monoclinic LaAu2Ga3 intermetallic (C2/m) by DFT (r2SCAN) -> cell volume per atom 21 Å³/atom
triclinic barium tantalum sulfide (BaTa4S8) (P-1) by r2SCAN+rVV10 -> cell volume per atom 21 Å³/atom
triclinic NH4FeCl3 (P1) by r2SCAN+U+rVV10 -> cell volume per atom 14 Å³/atom
Ag2PbNiCl8 (P2/m) by r2SCAN+U+rVV10 -> cell volume per atom 24 Å³/atom
orthorhombic ordered K2MgSn0.5Ge0.5 (Amm2) by DFT (r2SCAN) -> cell volume per atom 37 Å³/atom
monoclinic ClF8As (C2/c) by r2SCAN+rVV10 -> cell volume per atom 14 Å³/atom
rhombohedral mercury bismuth arsenide (HgBiAs) (R3m) by r2SCAN+rVV10 -> cell volume per atom 29 Å³/atom
orthorhombic strontium aluminum antimonide (Sr5Al2Sb6) (Pnma) by r2SCAN+rVV10 -> cell volume per atom 32 Å³/atom
cubic MgRuRhSn intermetallic (F-43m) by DFT (r2SCAN) -> cell volume per atom 15 Å³/atom
Mg3HgBr8 (R-3m) by r2SCAN+rVV10 -> cell volume per atom 27 Å³/atom
monoclinic sodium magnesium iridium hydride (NaMgIrH4) (P21/m) by DFT (r2SCAN) -> cell volume per atom 11 Å³/atom
KNa2SbSe4 (I-42m) by r2SCAN+rVV10 -> cell volume per atom 30 Å³/atom
rhombohedral Ca2Zn16Al intermetallic (R3m) by DFT (r2SCAN) -> cell volume per atom 16 Å³/atom
monoclinic calcium gold silicide (Ca4Au5Si3) (Cm) by DFT (r2SCAN) -> cell volume per atom 21 Å³/atom
monoclinic ScK2SbTe4 (P2/m) by r2SCAN+rVV10 -> cell volume per atom 34 Å³/atom
monoclinic RuAsP (P2/m) by DFT (r2SCAN) -> cell volume per atom 16 Å³/atom